Computed values

1. monoclinic GdNpO<sub>5</sub> (space group C2/c, no. 15): DFT (r2SCAN) energy separation to the next conduction band of the same spin 0.00 eV, hole eff. mass 1.6 mₑ, hole DOS effective mass 3.4 mₑ, valence band effective density of states N<sub>v</sub> at 300 K 1.6e+20 per cm³, energy separation to the next valence band of the same spin 0.08 eV